DFT results

## interstitial-type H defect near the boundary of non-crystalline HfO2 on non-crystalline InGa3Zn2O8, 1.4 Å into the amorphous InGa3Zn2O8 from interface 1, bonded to 1 O at charge +1, bonded to 1 In + 1 Zn at charge -1
HISS results
remark: one site in one model; one charge is only metastable; the glass itself may hold the carrier; includes a wider rearrangement of the stack; the same calculation in HSE06 missed its lab check
(+1/-1) charge transition level above the a-InGa3Zn2O8 VBM: 4.38 eV